DFT results

With r²SCAN+rVV10, we obtain for a bilayer of α-In2Se3-type Al2Se3 (fourfold side up) on α-In2Se3-type Al2Se3 (fourfold side down) with its upper layer shifted 5/12 of the cell's long diagonal from AbBcA AbCcA stacking (sites lettered from the bottom, anions in capitals, AbBcA BcAaB is at 1/3) (remark: not checked against measurements) a relative stacking energy, referenced to AbBcA BcAaB of 9.03 meV per unit cell and a vertical separation between the closest atomic planes of neighboring layers of 3.401 angstrom.